Computed values

At the HSE06 hybrid DFT level, hexagonal GaYO<sub>3</sub> (space group #185) shows a computed smallest direct band-gap energy E<sub>g</sub>,dir of 4.73 eV.
At the r²SCAN+rVV10 level, CuHfGeAs (space group #129) shows a bulk modulus B<sub>0</sub> of 134 GPa.
According to r2SCAN meta-GGA, the (01-12) surface of SmMo6S8 (space group R-3) has a specific surface energy of 0.73 J/m².
According to r²SCAN+D4, Hf<sub>3</sub>Te<sub>2</sub> (space group #139) has a magnetic moment of 0.00 μB per atom.